alpha-quartz SiO2 (P3221), Fe_Si, charge 0, spin 2, about C2 symmetry, nucleus: Fe with 4 O at 1.74 to 1.76 Å, part of the defect and with the most spin | DD-PBE0 on HSE06 geometries | site spin magnetisation (Voronoi-cell integration) 3.700 electrons
diamond cubic Si (Fd-3m), As on Si's site next to Pt on Si's site, charge -1, spin 1, about C3v symmetry, nucleus: Si with 4 Si at 2.36 Å, 7.69 Å from the atom with the most spin, mean of 6 alike | HSE06 (remark: the ground state is unsure; sensitive to the k-mesh) | site spin magnetisation (Voronoi-cell integration) 0.013 electrons | integrated s spin density inside the atomic PAW sphere 0.001 electrons | p-projected spin magnetization within the atom's PAW sphere 0.005 electrons
monoclinic HfO2 (P21/c), interstitial Ta, charge 0, spin 1/2, about C1 symmetry, nucleus: Hf with 7 O at 2.02 to 2.23 Å, 3.35 Å from the atom with the most spin | HSE06 | site spin magnetisation (Voronoi-cell integration) 0.001 electrons
zincblende GaAs, V_As, charge 0, spin 1/2, about Cs symmetry, nucleus: Ga with 4 As at 2.45 to 2.46 Å, 4.14 Å from the atom with the most spin, mean of 2 alike | HSE06 (remark: this charge is never the stable one) | site spin magnetisation (Voronoi-cell integration) 0.027 electrons | integrated s spin density inside the atomic PAW sphere 0.009 electrons | p-projected spin magnetization within the atom's PAW sphere 0.012 electrons | d-orbital spin population in the atom's PAW sphere 0.003 electrons
wurtzite ZnO (P63mc), V_Zn, charge +1, spin 3/2, about C3v symmetry, nucleus: Zn with 4 O at 1.96 to 1.98 Å, 4.84 Å from the atom with the most spin, mean of 6 alike | PBEsol on HSE06 geometries | site spin magnetisation (Voronoi-cell integration) 0.005 electrons
rutile (TiO2), H_i, charge 0, spin 1/2, about C1 symmetry, nucleus: Ti with 6 O at 1.88 to 2.02 Å, 2.83 Å from the atom with the most spin | r2SCAN on HSE06 geometries | site spin magnetisation (Voronoi-cell integration) 0.163 electrons
4H-SiC (P63mc), interstitial C next to interstitial H, 4H polytype, charge 0, spin 1/2, about Cs symmetry, nucleus: Si with 4 C at 1.77 to 1.89 Å, 1.77 Å from the atom with the most spin | r2SCAN on HSE06 geometries | site spin magnetisation (Voronoi-cell integration) 0.005 electrons
sinoite (Si2N2O), nearest-neighbor B_Si–V_N pair, charge -1, spin 1/2, about C1 symmetry, nucleus: Si with 1 O at 1.65 Å, 2 N at 1.74 to 1.77 Å and 1 Si at 2.48 Å, 3.43 Å from the atom with the most spin | HSE06 (remark: this charge is never the stable one) | site spin magnetisation (Voronoi-cell integration) 0.170 electrons | integrated s spin density inside the atomic PAW sphere 0.050 electrons | p-projected spin magnetization within the atom's PAW sphere 0.053 electrons | d-orbital spin population in the atom's PAW sphere 0.006 electrons